DFT results

monolayer of MoS2 with S replaced by F at 2.9 per nm², recoil ejection of MoF from the surface, 14.24 eV recoil along the outward surface normal applied to MoF as a unit, bridging ligands included, 5 Mo-S and 1 F-Mo surface bonds, Mo 1.53 Å beneath the topmost atom, 1.40 nm² supercell, T = 0 K, single MD trajectory by r²SCAN molecular dynamics → mag. moment on the MoF (atomic spheres, 117.69 fs) 2.86 Bohr magnetons, mag. moment on the MoF (atomic spheres, 142.1 fs) 3.56 Bohr magnetons, mag. moment on the MoF (atomic spheres, 168.25 fs) 3.76 Bohr magnetons, mag. moment on the MoF (atomic spheres, 204.14 fs) 3.88 Bohr magnetons, mag. moment on the MoF (atomic spheres, 249.91 fs) 4.00 Bohr magnetons